Calculated properties

Compound  Functional  Remark  Calculated Tauc-plot optical bandgap [eV]
Ge34Se45Te21 glass  r2SCAN with HSE06's shift  a learned potential made the glass; this method failed a lab check: Tauc gap, between like materials  1.03